We ran PBEsol ΔSCF on r²SCAN geometries on a substitutional lanthanum impurity at the hafnium site in hafnon (HfSiO4) (charge -1, atom: O with 1 Si at 1.60 Å, 1 Hf at 2.14 Å and 1 La at 2.31 Å, 2.3 Å from the defect) (remark: such values missed their lab check) and found that its core-level O 1s binding-energy shift (relative to the perfect crystal) is -0.69 eV.
When an O atom (in C4H10AlO; bonded to C and Al; accepting an H bond from O) of reacted AlMe2(OiPr) (split into C4H10AlO (on O) and CH3 (on Si)) on amorphous SiO2 surface at a coverage of 4.1 OH per nm² (coverage 0.69 per nm²) is calculated with r²SCAN ΔSCF on r²SCAN+rVV10 geometries (remark: not checked against measurements; one small patch, and a learned potential made the glass; the surface is metastable, as it has a lower form; other products may be lower), the core-level O 1s binding-energy shift (relative to O bonded to C and Al in gaseous AlMe2(OiPr)) is 0.64 eV, the initial-state part of the O 1s shift (relative to O bonded to C and Al in gaseous AlMe2(OiPr)) is 1.37 eV and the final-state (screening) part of the O 1s shift (relative to O bonded to C and Al in gaseous AlMe2(OiPr)) is -0.73 eV.
When an O atom (neighbours In at 2.13 Å (which has 6 O), In at 2.17 Å (5 O), In at 2.18 Å (5 O), In at 2.23 Å (6 O)) in amorphous phase of In-Ga-Zn-O with 5:1:6 cation stoichiometry (defect-free, quenched sample 1) is calculated with r²SCAN ΔSCF (remark: not checked against measurements; a learned potential made the glass), the core-level O 1s binding-energy shift (relative to its element's mean in the defect-free film) is 0.07 eV.
We ran r²SCAN ΔSCF on r²SCAN+rVV10 geometries on an O atom (bonded to C, and to 2 W of the surface) of intact adsorbed EtCOOH on clean (110) surface of tungsten (coverage 0.88 per nm²) (remark: not checked against measurements) and found that its core-level O 1s binding-energy shift (relative to O bonded to C in gaseous EtCOOH, after adding the adsorbate-free surface's work function) is -1.59 eV, its initial-state part of the O 1s shift (relative to O bonded to C in gaseous EtCOOH, after adding the adsorbate-free surface's work function) is 2.47 eV and its final-state (screening) part of the O 1s shift (relative to O bonded to C in gaseous EtCOOH, after adding the adsorbate-free surface's work function) is -4.06 eV.
We ran r²SCAN ΔSCF on r²SCAN+rVV10 geometries on an O atom (bonded to C, and to Si of the surface) of intact adsorbed hexafluoroacetylacetone (enol) on bare (100)-oriented silicon surface with asymmetric dimers in a primitive (2×2) pattern (coverage 0.85 per nm²) (remark: not checked against measurements) and found that its core-level O 1s binding-energy shift (relative to O bonded to C in gaseous Hhfac) is -1.42 eV, its initial-state part of the O 1s shift (relative to O bonded to C in gaseous Hhfac) is 0.26 eV and its final-state (screening) part of the O 1s shift (relative to O bonded to C in gaseous Hhfac) is -1.68 eV.
We ran r²SCAN ΔSCF on an O atom (neighbours Ga at 1.83 Å (which has 4 O), In at 2.14 Å (6 O), Zn at 2.15 Å (4 O), In at 2.59 Å (5 O)) in a-InGaZnO4 at a low density of 5.53 g/cm³ (defect-free, quenched sample 7) (remark: not checked against measurements; a learned potential made the glass) and found that its core-level O 1s binding-energy shift (relative to its element's mean in the defect-free film) is 0.13 eV.
When an O atom (neighbours Zn at 1.99 Å (which has 4 O), Zn at 2.03 Å (4 O), Zn at 2.05 Å (4 O), In at 2.11 Å (5 O)) in amorphous In-Ga-Zn oxide (In:Ga:Zn = 1:3:2) (defect-free, quenched sample 5) is calculated with LAK ΔSCF on r²SCAN geometries (remark: not checked against measurements; a learned potential made the glass), the core-level O 1s binding-energy shift (relative to its element's mean in the defect-free film) is -0.35 eV.
We ran LAK ΔSCF on r²SCAN geometries on an O atom (of a hydroxyl; neighbours Ga at 1.92 Å (which has 5 O), In at 2.29 Å (6 O), In at 2.43 Å (5 O); H at 1.004 Å; 1.0 Å from the defect) at interstitial H (charge -1; as a hydroxyl; nearest metals Ga at 2.4 Å, Zn at 2.6 Å, Zn at 2.6 Å, In at 2.8 Å and Ga at 2.9 Å) in amorphous phase of In-Ga-Zn-O with 2:2:1 cation stoichiometry (remark: a learned potential made the glass; it may ionize in a larger cell; metals trap two of the electrons, and in HSE06 such forms are almost never as stable as charge +1; without the cell's charged background, about 0.2 eV higher per unit of positive charge) and found that its core-level O 1s binding-energy shift (relative to its element's mean in the defect-free film) is 1.42 eV.
We ran LAK ΔSCF on r²SCAN geometries on an O atom (neighbours Zn at 2.00 Å (which has 4 O), Zn at 2.02 Å (4 O), In at 2.18 Å (5 O), In at 2.25 Å (6 O); 2.7 Å from the defect) at an O vacancy (charge 0; the missing O was bonded to 2 Ga and 1 Zn; nearest metals Ga at 1.4 Å, Ga at 1.7 Å, Zn at 2.0 Å, Zn at 3.0 Å and In at 3.2 Å) in amorphous phase of In-Ga-Zn-O with 2:1:2 cation stoichiometry (remark: not checked against measurements; a learned potential made the glass) and found that its core-level O 1s binding-energy shift (relative to its element's mean in the defect-free film) is 0.11 eV.
When an O atom (in ClMoO2; bonded to Mo, and to 3 Mo of the surface; one of 2 alike) of reacted MoO2Cl2 (split into ClMo (on Mo), 2 × O (on Mo) and Cl (on Mo)) on bare Mo(110) (coverage 0.89 per nm²) is calculated with r²SCAN ΔSCF on r²SCAN+rVV10 geometries (remark: not checked against measurements; other products may be lower), the core-level O 1s binding-energy shift (relative to O bonded to Mo in gaseous MoO2Cl2, after adding the adsorbate-free surface's work function) is -3.28 eV, the initial-state part of the O 1s shift (relative to O bonded to Mo in gaseous MoO2Cl2, after adding the adsorbate-free surface's work function) is -0.37 eV and the final-state (screening) part of the O 1s shift (relative to O bonded to Mo in gaseous MoO2Cl2, after adding the adsorbate-free surface's work function) is -2.91 eV.
We ran LAK ΔSCF on r²SCAN geometries on an O atom (bonded to 2 Zr at 2.08 to 2.28 Å and 2 Hf at 2.16 to 2.21 Å; 2.4 Å from the defect's centre; 4.1 Å into the orthorhombic Hf0.5Zr0.5O2 from the electrode's outer plane that the polarization points away from) at an O vacancy (3.8 Å into the orthorhombic Hf0.5Zr0.5O2 from the electrode's outer plane that the polarization points away from) in a stack of TiN(111)/o-Hf0.5Zr0.5O2/TiN(111) capacitor with 5.6 excess O atoms/nm² (remark: atoms' shifts narrowly missed their lab check; one small model of the interface; the oxide has a head-to-head domain wall) and found that its core-level O 1s binding-energy shift (relative to the same atom without the defect) is 0.07 eV.
We ran HSE06 ΔSCF on HSE06+D3(BJ) geometries on an O atom (bonded to 4 Sn at 2.18 to 2.24 Å; 7.6 Å into the SnO from the interface) in a stack of amorphous Al2O3 film on SnO(001) (remark: atoms' shifts narrowly missed their lab check; one small model of the interface) and found that its core-level O 1s binding-energy shift (relative to the mean line inside the SnO) is 0.00 eV.